Calculated properties

Task: estimate the PET-OMat-S (machine-learned potential) result for LaRhGa$_{4}$Si$_{2}$ (P4/mmm, #123).
Answer: c$_{44}$ 53.78 GPa, Poisson's ratio (Voigt–Reuss–Hill average) 0.299, polycrystalline P-wave velocity 4.665 km/s, transverse wave speed c$_{T}$ in a polycrystalline solid 2.500 km/s and Debye temperature Θ$_{D}$ from the average sound velocity 312.6 K

Q: What does hybrid DFT (HSE06) give for aluminum-site indium (In$_{\mathrm{Al}}$) in Rh$_{2}$PtAl (I-4m2, #119) (1 out of 8)?
A: The DOS near E$_{F}$ (about ±0.4 eV) is 0.719 states/eV per atom.

Q: What does HISS give for a (010) slab of Sn$_{3}$GeSi$_{2}$ (Cm, #8) (H-terminated 4.2 Å slab) (remark: doubtful: this k-mesh is coarse for a metal)?
A: The ionization potential is 5.5 eV.

Q: What does DFT-PBEsol give for oxygen-site hydrogen (H$_{\mathrm{O}}$) (4-fold site) in GdNbO$_{4}$ (gadolinium niobate) (C2/c, #15) (12.5% H substitution)?
A: The lattice parameter along the a axis is 6.978 Å, the b lattice parameter is 11.01 Å, the c lattice constant is 5.072 Å, the average nearest-neighbor distance at the doped site is 1.921 Å and the volumetric strain based on volume per atom is -0.087 %.